Calculated properties

When the (11-20) surface of CaZn2Sb2 (space group P-3m1) (4.4 Å film) is calculated with MACE-MPA-0 (machine-learned potential), the surface formation energy is 0.43 J m⁻².
We ran RPBE on the (0001) surface of Cu2ZrP2 (space group P-3m1) (6.1 Å film) (remark: doubtful: it includes the strain energy of another functional's geometry) and found that its surface formation energy is 0.51 J m⁻².
When the CoCuAl(110) surface (space group I4mm, tetragonal) (t$_{film}$ = 10.0 Å) is calculated with PET-OMat-S (machine-learned potential), the surface formation energy is 1.75 J m⁻².
We ran DFT (LDA) on the (110) surface of RuRhAl2 (space group P4/mmm) (4.2 Å film) (remark: doubtful: it includes the strain energy of another functional's geometry) and found that its surface formation energy is 2.66 J m⁻².
When the ordered TaAs$_{0.5}$P$_{0.5}$(010) surface (space group Imm2, orthorhombic) (t$_{film}$ = 10.2 Å) is calculated with DFT-PBEsol, the surface formation energy is 2.84 J m⁻².
We ran PET-OMat-S (machine-learned potential) on the (11-20) surface of WC-type ZrS (space group P-6m2) (8.6 Å film) and found that its surface formation energy is 1.35 J m⁻².
We ran PET-OMat-S (machine-learned potential) on the (110) surface of VTaC2 (space group P4/mmm) (4.4 Å film) and found that its surface formation energy is 1.37 J m⁻².
We ran PET-OMat-S (machine-learned potential) on the ordered Hf$_{0.5}$Zr$_{0.5}$(11-20) surface (space group P-6m2, hexagonal) (t$_{film}$ = 9.6 Å) and found that its surface formation energy is 1.75 J m⁻².
We ran PET-OMat-S (machine-learned potential) on the (010) surface of FeCoNi (space group Imm2) (7.0 Å film) and found that its surface formation energy is 2.48 J m⁻².
When the LaSO(110) surface (space group Cmce, orthorhombic) (t$_{film}$ = 5.4 Å) is calculated with DFT-PBE, the surface formation energy is 0.81 J m⁻².
We ran DFT-PBE on the gallium nitride(10-10) surface (t$_{film}$ = 11.2 Å) and found that its surface formation energy is 1.56 J m⁻².
When the (11-20) surface of InGaAsP (space group P3m1) (6.2 Å film) is calculated with DFT-PBEsol (remark: doubtful: it includes the strain energy of another functional's geometry), the surface formation energy is 0.67 J m⁻².
We ran DFT-PBE on the CSi$_4$(010) surface (space group C2/m, monoclinic) (t$_{film}$ = 7.0 Å) (remark: doubtful: it includes the strain energy of another functional's geometry) and found that its surface formation energy is 1.08 J m⁻².
We ran rSCAN on the CuPt-type In$_{0.5}$Ga$_{0.5}$P(11-20) surface (t$_{film}$ = 8.0 Å) (remark: doubtful: it includes the strain energy of another functional's geometry) and found that its surface formation energy is 0.73 J m⁻².
When the (10-10) surface of ZrTi2N3 (space group P-3m1) (10.6 Å film) is calculated with r2SCAN+rVV10 (remark: doubtful: it includes the strain energy of another functional's geometry), the surface formation energy is 2.97 J m⁻².
When the rutile magnesium fluoride(001) surface (t$_{film}$ = 6.0 Å) is calculated with DFT-r2SCAN, the surface formation energy is 1.11 J m⁻².
We ran DFT (LDA) on the niobium diarsenide(100) surface (space group C2/m, monoclinic) (t$_{film}$ = 16.3 Å) (remark: doubtful: it includes the strain energy of another functional's geometry) and found that its surface formation energy is 1.76 J m⁻².
We ran DFT-r2SCAN on the rock-salt lead selenide(110) surface (t$_{film}$ = 6.4 Å) (remark: doubtful: it includes the strain energy of another functional's geometry) and found that its surface formation energy is 0.57 J m⁻².
We ran DFT (LDA) on the (0001) surface of hexagonal WSi2 (space group P6222) (11.0 Å film) and found that its surface formation energy is 2.28 J m⁻².
When the Mn$_3$Sn(0001) surface (space group P6$_3$/mmc, hexagonal) (t$_{film}$ = 4.3 Å) is calculated with PET-OMat-S (machine-learned potential), the surface formation energy is 1.20 J m⁻².
When the In$_2$AlSb$_3$(100) surface (space group I-4m2, tetragonal) (t$_{film}$ = 9.1 Å) is calculated with MACE-MPA-0 (machine-learned potential), the surface formation energy is 0.42 J m⁻².
When the InGa$_3$C$_3$(11-20) surface (space group P-6m2, hexagonal) (t$_{film}$ = 6.9 Å) is calculated with PET-OMat-S (machine-learned potential), the surface formation energy is 1.24 J m⁻².
When ZrO2 (tetragonal, P42/nmc) is measured, the mean surface energy is 0.9 J/m² (nanostructure, surface enthalpy, nanocrystalline samples, area from XRD crystallite size, oxide melt solution calorimetry). We ran DFT-PBEsol on the t-zirconium dioxide(100) surface (t$_{film}$ = 3.6 Å) and found that its surface formation energy is 0.95 J m⁻².
We ran DFT (LDA) on the CoNiAl$_2$(110) surface (space group P4/mmm, tetragonal) (t$_{film}$ = 4.1 Å) (remark: doubtful: it includes the strain energy of another functional's geometry) and found that its surface formation energy is 2.44 J m⁻².
We ran DFT-PBE on the MoCrAl(110) surface (space group I4mm, tetragonal) (t$_{film}$ = 6.6 Å) (remark: doubtful) and found that its surface formation energy is 2.15 J m⁻².
We ran LDA (VWN) on the (111) surface of NiSi2 (space group Fm-3m) (12.4 Å film) (remark: doubtful: it includes the strain energy of another functional's geometry) and found that its surface formation energy is 1.28 J m⁻².
We ran PBEsol+D3 on the ordered Mg$_{0.75}$Zn$_{0.25}$S(11-20) surface (space group R-3m, rhombohedral) (t$_{film}$ = 5.5 Å) (remark: doubtful: it includes the strain energy of another functional's geometry) and found that its surface formation energy is 1.43 J m⁻².
Experimentally, Cu (Fm-3m) has a mean surface energy of 1.7 J/m² (solid-vapor). When the (110) surface of Cu (space group Fm-3m) (5.0 Å film) is calculated with DFT-PBEsol, the surface formation energy is 1.90 J m⁻².
We ran optB88-vdW on the ordered In$_{0.5}$Ga$_{0.5}$As(11-20) surface (space group P3m1, trigonal) (t$_{film}$ = 8.4 Å) (remark: doubtful: it includes the strain energy of another functional's geometry) and found that its surface formation energy is 0.54 J m⁻².
We ran PET-OMat-S (machine-learned potential) on the ordered Sc$_{0.5}$In$_{0.5}$N(010) surface (space group C2/m, monoclinic) (t$_{film}$ = 8.1 Å) and found that its surface formation energy is 1.99 J m⁻².
When the NaCl-type strontium selenide(110) surface (t$_{film}$ = 19.7 Å) is calculated with DFT-PBEsol, the surface formation energy is 0.79 J m⁻².
When the TiAl$_4$(11-20) surface (space group R-3m, rhombohedral) (t$_{film}$ = 7.3 Å) is calculated with DFT-r2SCAN, the surface formation energy is 1.26 J m⁻².